Sn3SeTe2 [P-3m1], Cl substituting for Se, 1 in 4 by DFT (r2SCAN) (remark: doubtful: the moment doesn't fit the electron count, so bands are partly filled on this k-mesh) -> net μ_spin per cell 0.551 μ_B, maximum local spin moment 0.026 μ_B
monoclinic Sn3Si5 [Pm], Er atom occupying a Sn lattice site (site 1 of 3), 1-in-12 replacement by DFT (PBEsol) (remark: doubtful) -> net μ_spin per cell 2.688 μ_B, maximum local spin moment 2.479 μ_B
orthorhombic MgB4 [Pnma], Fe atom occupying a B lattice site (6-fold site), 1-in-32 replacement by DFT (PBEsol) (remark: doubtful: the moment doesn't fit the electron count, so bands are partly filled on this k-mesh) -> net μ_spin per cell 0.552 μ_B, maximum local spin moment 0.243 μ_B
trigonal ScGaAl4N6 [P3m1], O atom occupying a N lattice site (site 2 of 6), 1-in-24 replacement by DFT (PBEsol) (remark: doubtful: the moment doesn't fit the electron count, so bands are partly filled on this k-mesh) -> net μ_spin per cell 0.875 μ_B, maximum local spin moment 0.140 μ_B